Computed values

[ωB97X-D3(BJ)] gaseous BMe2(OPh)⁺, doublet, cation of: dimethyl(phenoxy)borane: centre-to-ligand B–C distance = 1.549 Å, interatomic distance d(B-O) = 1.451 Å, carbon–boron–carbon angle = 128 °, narrowest C–B–O angle = 114 °, widest C–B–O angle = 117 °